{"formula": "9R-ZnS", "xc": "hybrid DFT (HSE06)", "computed E_g^dir [eV]": 3.695, "experimental value": "ZnS (zincblende, F-43m): band gap 3.54 eV (300 K, direct)"}
{"formula": "cubic Mn₈Ru₄SiGe₃", "sg": "P4̄3m", "xc": "rev-vdW-DF2", "remark": "doubtful", "magnetic moment [μB/atom]": 0.50}
{"formula": "trigonal TaNbC", "sg": "P3m1", "xc": "MACE-MPA-0 (machine-learned potential)", "remark": "without LO-TO splitting", "highest-frequency Γ mode without LO–TO splitting [cm^-1]": 560}
{"formula": "SiP", "case": "sheet", "xc": "SCAN", "VBM depth below vacuum [eV]": 6.05}